iridium (100) surface, bare before adsorption, with 20.4 × 10¹⁴ O atoms/cm² adsorbed, 1.18 nm² slab cell
functional: r2SCAN+rVV10
remark: a rebuilt layer, which a real surface needn't reach; r2SCAN+rVV10's magnetism here may be an artefact; this coverage is unstable against its neighbours, or a lower structure was missed; this method missed its lab check on level shifts
work function: 6.93 eV
change in work function from the unmodified surface: 1.20 eV